Calculated properties

Formula	Symmetry	Case	Method	Remark	Result
L12 Fe3Ga	Pm-3m	-	r2SCAN+rVV10	-	calculated VBM–CBM gap 0.00 eV
ordered Cd₀.₂₅Hg₀.₂₅Mg₀.₂₅Zn₀.₂₅Se	Aem2, orthorhombic	-	DFT (PBEsol)	doubtful: it includes the strain energy of another functional's geometry	excess enthalpy over a mechanical mixture of Pmm2 CdHgZn₂Se₄ and Pmm2 CdHgMg₂Se₄ 0.269 meV atom⁻¹
Sc₇Cl₁₀	C2/m, monoclinic	neutral Sc vacancy defect (Vac_{Sc}) (site 3 of 4), supercell of 51 atoms	vdW-DF-C09	-	average DOS within approximately ±0.4 eV of the Fermi level 0.523 states/eV per atom
spinel Al₂CdO₄	-	neutral Cd vacancy defect (Vac_{Cd}), supercell of 28 atoms	DFT (PBE)	-	mean outward relaxation of the nearest neighbours around the defect 0.034 angstrom; largest atomic shift in the host crystal 0.072 angstrom